Calculated properties

WC gives tetragonal ordered Cs0.8K0.2Au (space group #123) a formation enthalpy of -0.2 eV/atom.
HSE06 hybrid DFT gives Ba4SiCl4 (space group C2/m) a formation enthalpy of -2.0 eV/atom.
DFT (PBEsol) predicts that monoclinic TaZn2Al5 (space group #12) has a formation enthalpy of -0.1 eV/atom.
AM05 gives monoclinic AlInGaTe3 (space group #12) (remark: doubtful: it includes the strain energy of another functional's geometry) a formation enthalpy of -0.2 eV/atom.
vdW-DF2 gives monoclinic CoNiInSb (space group #4) (remark: doubtful: it includes the strain energy of another functional's geometry) a formation enthalpy of 0.4 eV/atom.
PET-MAD-S 1.6 (machine-learned potential) gives orthorhombic BaSrCa2Sn2 (space group #31) a formation enthalpy of -0.8 eV/atom.
HSE06 hybrid DFT predicts that Ba3TaNbCrO9 (space group P3m1) (remark: doubtful: it includes the strain energy of another functional's geometry) has a formation enthalpy of -2.9 eV/atom.
r2SCAN meta-GGA predicts that tetragonal Y2Zn2Pb (space group #127) has a formation enthalpy of -0.5 eV/atom.
MACE-MPA-0 (machine-learned potential) gives Fe11Si (space group Cmmm) a formation enthalpy of -0.1 eV/atom.
r²SCAN+D3(BJ) gives Hf2Mo3Ge4 (space group P21/c) a formation enthalpy of -0.4 eV/atom.
r2SCAN meta-GGA predicts that monoclinic Ga2Al6N4SbAs3 (space group #8) (remark: doubtful: it includes the strain energy of another functional's geometry) has a formation enthalpy of -0.5 eV/atom.
DFT (PBEsol) predicts that tetragonal HfIrRhSn (space group #119) has a formation enthalpy of -0.7 eV/atom.
HSE06 hybrid DFT gives monoclinic Ti2ZrMoSe3S5 (space group #8) (remark: doubtful: it includes the strain energy of another functional's geometry) a formation enthalpy of -1.2 eV/atom.
DFT (PBEsol) predicts that CoRh2S4 (space group Fd-3m) has a formation enthalpy of -0.6 eV/atom.
PET-OMat-S+D3(BJ) (machine-learned potential) predicts that Hf4SnS3Se7 (space group P3m1) has a formation enthalpy of -1.2 eV/atom.
DFT (PBEsol) predicts that tetragonal ZrTi3V8N4 (space group #107) has a formation enthalpy of -1.0 eV/atom.
DFT (PBEsol) predicts that hexagonal ZrTa2NbN4 (space group #187) has a formation enthalpy of -1.4 eV/atom.
DFT (PBEsol) predicts that monoclinic CaBiTeSeBr (space group #12) has a formation enthalpy of -1.1 eV/atom.
SOGGA predicts that monoclinic BaSrLi2Bi2Te6 (space group #6) has a formation enthalpy of -0.9 eV/atom.
r2SCAN meta-GGA predicts that Si3CGe2 (space group P3m1) has a formation enthalpy of 0.3 eV/atom.
r2SCAN meta-GGA gives orthorhombic Rb2PdBr3I (space group #38) a formation enthalpy of -1.4 eV/atom.
r2SCAN meta-GGA predicts that orthorhombic CuAu3Ag2In4Sn2 (space group #42) has a formation enthalpy of -0.1 eV/atom.
r²SCAN+rVV10 gives rhombohedral Nb2Co3Zn2 (space group #166) (remark: doubtful: it includes the strain energy of another functional's geometry) a formation enthalpy of -0.1 eV/atom.
r²SCAN+SOC gives rhombohedral BaPdGe2 (space group #166) (remark: doubtful: it includes the strain energy of another functional's geometry) a formation enthalpy of -0.7 eV/atom.